First-principles data

| crystal | symmetry | system | theory | remark | result |
|---|---|---|---|---|---|
| ErLuNi2Ga4 | Amm2 | - | r2SCAN | - | formation enthalpy -0.69 eV/atom |
| Pu2Rh2In | P4/mbm | +0.8% uniaxial strain along [100] | r2SCAN | - | net magnetization 1.96 μ_B/atom |
| hexagonal-diamond Ge | P63/mmc | [0001]–[1-100] shear strain: +3% | r2SCANh | - | theoretical Eg^dir 0.465 eV |
| Cd5HgS3Te3 | Cm | (001) plane strained biaxially by -1.6% | PET-MAD-S 1.6 (machine-learned potential) | - | energy relative to the unstrained structure 3.041 meV/atom; direction-averaged in-plane stress σip (positive for tension) -0.997 GPa |
| LaMoO4 | C2/c | - | PBEsol | - | cell volume per atom 13.3 A^3/atom |
| CoCu4In3 | P3m1 | - | PBEsol | - | density of states within about 0.2 eV of the Fermi energy 0.565 states/eV per atom; spin polarization around the Fermi energy -43.35 %; maximum local spin moment 1.712 μB |
| Tl2NbO3F | I4mm | -1.5% uniaxial strain along [100], other dimensions held | r2SCAN | doubtful | shortest Nb–X distance (X in the first shell) 1.822 angstrom |
| Cd6S5Te | R3 | pressure: 1.5 GPa | HSE06 | - | theoretical Eg^dir 1.966 eV |